Computed values

K3AuSeS in R3c; TPSSh; computed E_gap: 3.24 eV